the transition state of the gas-phase insertion MoHCp(CO)3 + SiH2 → Mo(SiH3)Cp(CO)3, singlet path, step 2 of 2 by ωB97X-D3(BJ) → length of the Mo–H bond that is cleaved in the reaction 2.23 Å, Mo–H Mayer BO (bond cleaved in the reaction) 0.22, Mo–Si separation for the bond created by the reaction 2.96 Å, Mo-Si Mayer bond order (bond formed by the reaction) 0.60, Si–H separation for the bond created by the reaction 1.53 Å, Si-H Mayer bond order (bond formed by the reaction) 0.68